{"formula": "Cu2ZrSe3", "sg": "C2/m", "xc": "HSE06", "calculated smallest direct gap [eV]": 1.367}